DFT results

crystal & symmetry & theory & remark & mean electronic relative permittivity & long-wavelength refractive index (mean over directions) \\
\hline
Cs4 P2 Zn1 & #166 & GGA-PBEsol & doubtful & 5.306 & 2.304 \\